Computed values

* SrNi4Sb2 (space group R-3m): r2SCAN 400–700 nm absorption cross section per volume of a sphere in water in the small-particle limit 26 μm²/μm³, 700–1350 nm absorption cross section per volume of a sphere in water in the small-particle limit 6.2 μm²/μm³
* Mg8PdAu2 (space group Immm): r2SCAN 400–700 nm absorption cross section per volume of a sphere in water in the small-particle limit 17 μm²/μm³, 700–1350 nm absorption cross section per volume of a sphere in water in the small-particle limit 3.7 μm²/μm³
* TiV5Au2 (space group P-4m2): r2SCAN 400–700 nm absorption cross section per volume of a sphere in water in the small-particle limit 13 μm²/μm³, 700–1350 nm absorption cross section per volume of a sphere in water in the small-particle limit 3.4 μm²/μm³
* CrFe2Pt (space group I4/mmm): r2SCAN 400–700 nm absorption cross section per volume of a sphere in water in the small-particle limit 9.6 μm²/μm³, 700–1350 nm absorption cross section per volume of a sphere in water in the small-particle limit 4.0 μm²/μm³
* Na2ZnGe (space group Cmcm): r2SCAN 400–700 nm absorption cross section per volume of a sphere in water in the small-particle limit 11 μm²/μm³, 700–1350 nm absorption cross section per volume of a sphere in water in the small-particle limit 1.6 μm²/μm³
* Y2AgAu3Zn4 (space group P-4m2): r2SCAN 400–700 nm absorption cross section per volume of a sphere in water in the small-particle limit 32 μm²/μm³, 700–1350 nm absorption cross section per volume of a sphere in water in the small-particle limit 3.1 μm²/μm³
* Ca2BN2 (space group I4/mmm): r2SCAN 400–700 nm absorption cross section per volume of a sphere in water in the small-particle limit 23 μm²/μm³, 700–1350 nm absorption cross section per volume of a sphere in water in the small-particle limit 8.7 μm²/μm³
* AgAu4Bi (space group P6/mmm): r2SCAN 400–700 nm absorption cross section per volume of a sphere in water in the small-particle limit 21 μm²/μm³, 700–1350 nm absorption cross section per volume of a sphere in water in the small-particle limit 3.6 μm²/μm³
* Au8Al2Ge (space group C2/m): r2SCAN 400–700 nm absorption cross section per volume of a sphere in water in the small-particle limit 15 μm²/μm³, 700–1350 nm absorption cross section per volume of a sphere in water in the small-particle limit 2.5 μm²/μm³
* Sc3HfNi2 (space group Pmc21): r2SCAN 400–700 nm absorption cross section per volume of a sphere in water in the small-particle limit 14 μm²/μm³, 700–1350 nm absorption cross section per volume of a sphere in water in the small-particle limit 5.9 μm²/μm³
* Y2In3Ge (space group Pmm2): r2SCAN 400–700 nm absorption cross section per volume of a sphere in water in the small-particle limit 14 μm²/μm³, 700–1350 nm absorption cross section per volume of a sphere in water in the small-particle limit 4.5 μm²/μm³
* YSc5Ir6 (space group Cmmm): r2SCAN 400–700 nm absorption cross section per volume of a sphere in water in the small-particle limit 23 μm²/μm³, 700–1350 nm absorption cross section per volume of a sphere in water in the small-particle limit 3.7 μm²/μm³
* Cu4Zn3Ga2 (space group R-3m): r2SCAN 400–700 nm absorption cross section per volume of a sphere in water in the small-particle limit 17 μm²/μm³, 700–1350 nm absorption cross section per volume of a sphere in water in the small-particle limit 2.9 μm²/μm³
* La2Ni2GeSi (space group P4mm): r2SCAN 400–700 nm absorption cross section per volume of a sphere in water in the small-particle limit 16 μm²/μm³, 700–1350 nm absorption cross section per volume of a sphere in water in the small-particle limit 5.6 μm²/μm³
* ScPd2Au6 (space group C2/m): r2SCAN 400–700 nm absorption cross section per volume of a sphere in water in the small-particle limit 16 μm²/μm³, 700–1350 nm absorption cross section per volume of a sphere in water in the small-particle limit 5.5 μm²/μm³
* Zr4Al11Ge (space group Pmmm): r2SCAN 400–700 nm absorption cross section per volume of a sphere in water in the small-particle limit 11 μm²/μm³, 700–1350 nm absorption cross section per volume of a sphere in water in the small-particle limit 4.4 μm²/μm³